NbFeGa in P-62m | r²SCAN (remark: metallic, and in good metals electrons carry most of the heat) | bulk over shear modulus 1.79 | longitudinal sound speed 5.54 km/s | transverse sound speed 3.14 km/s | mean sound speed 3.49 km/s | Debye temperature 426 K | minimum lattice thermal conductivity 1.1 W/(m K)
Sr$_7$Hf(BO$_3$)$_6$ in R$\bar{3}$ | r²SCAN | bulk over shear modulus 1.09 | longitudinal sound speed 4.60 km/s | transverse sound speed 2.95 km/s | mean sound speed 3.25 km/s | Debye temperature 408 K | minimum lattice thermal conductivity 1.0 W/(m K)
MgPt3O6 in Cmmm | r²SCAN | bulk over shear modulus 2.70 | longitudinal sound speed 5.50 km/s | transverse sound speed 2.74 km/s | mean sound speed 3.07 km/s | Debye temperature 409 K | minimum lattice thermal conductivity 1.2 W/(m K)
Ba$_2$SnS$_4$ in Pna2$_1$ | r²SCAN+rVV10 | bulk over shear modulus 2.35 | longitudinal sound speed 3.68 km/s | transverse sound speed 1.92 km/s | mean sound speed 2.15 km/s | Debye temperature 206 K | minimum lattice thermal conductivity 0.44 W/(m K)
MgZrIn$_2$ in P4/mmm | r²SCAN (remark: metallic, and in good metals electrons carry most of the heat) | bulk over shear modulus 1.50 | longitudinal sound speed 4.77 km/s | transverse sound speed 2.83 km/s | mean sound speed 3.13 km/s | Debye temperature 336 K | minimum lattice thermal conductivity 0.75 W/(m K)
Hf2Cr3Mn in C2/m | r²SCAN (remark: metallic, and in good metals electrons carry most of the heat) | bulk over shear modulus 1.34 | longitudinal sound speed 4.49 km/s | transverse sound speed 2.74 km/s | mean sound speed 3.03 km/s | Debye temperature 358 K | minimum lattice thermal conductivity 0.88 W/(m K)
Cs$_3$Re$_4$O$_4$(PO$_4$)$_3$ in P$\bar{4}$3m | r²SCAN | bulk over shear modulus 2.08 | longitudinal sound speed 4.45 km/s | transverse sound speed 2.41 km/s | mean sound speed 2.69 km/s | Debye temperature 308 K | minimum lattice thermal conductivity 0.76 W/(m K)
MoNi$_9$Al$_2$ in P4/mmm | r²SCAN (remark: metallic, and in good metals electrons carry most of the heat) | bulk over shear modulus 2.10 | longitudinal sound speed 6.51 km/s | transverse sound speed 3.51 km/s | mean sound speed 3.92 km/s | Debye temperature 523 K | minimum lattice thermal conductivity 1.5 W/(m K)